First-principles data

Compound	System	Method	Remark	Huang Rhys factor (charge +2, from the geometry of charge +1)	Effective phonon energy (charge +2, along the +2/+1 configuration coordinate) [meV]	Huang Rhys factor (charge +1, from the geometry of charge +2)	Effective phonon energy (charge +1, along the +2/+1 configuration coordinate) [meV]
alpha-quartz silicon(IV) oxide	Mg(Si)–V(O), net spin 0 μB at charge +2 and 1 μB at charge +1, in a metastable form at charge +1	HISS	it has rearranged away from the named sites; a lower electronic state was found; an unsure charge correction; one vibration describes it poorly; such values missed their lab check	86	50	270	19